Calculated properties

Crystal	Case	Method	Remark	Isotropic ¹⁷O hyperfine coupling a [MHz]	Axial ¹⁷O hyperfine coupling b (A∥ = a + 2b) [MHz]
alpha-quartz silica	S at the O position, charge +1, spin 1/2, about C1 symmetry, nucleus: O with 2 Si at 1.59 to 1.63 Å, 2.87 Å from the atom with the most spin	r2SCAN on HSE06 geometries	in a test radical the isotropic part was over 25% off the all-electron value	-7.89	-6.46